- hydrogen-passivated silicon (110) surface outside the reaction site, reaction SiH3CH3(g) → SiH3* + CH3* (dissociative adsorption) at two top atoms that surface each other across a trough (bare Si and bare Si), A = 1.25 nm² per surface cell: RPBE//r²SCAN+rVV10 (remark: not checked against measurements) reactant adsorption energy (negative if bound) 0.12 eV, ΔE$_{rxn}$ from the separated reactants to the product -1.51 eV